Zn3Se2Te (space group Cc), (010) slab, 12.3 Å film by HSE12 => E_vac − E_CBM 3.37 eV
cubic perovskite barium stannate, point defect Gd_Ba, 7.14% Gd by DFT-HSE06 => calculated largest energy gap near the Fermi level 2.451 eV, net spin magnetic moment per cell 8 μ_B, largest on-site spin moment 6.856 μ_B [experimental value: undoped BaSnO3 (Pm-3m): band gap 3.0 eV]